First-principles data

Calculations on the (110) surface of monoclinic zirconium niobium nitride (Zr3Nb2N5) in C2/m, No. 12 (12.0 Å thick layer) with HSE12 yield a density of states within about 0.2 eV of the Fermi level of 0.228 states/eV per atom.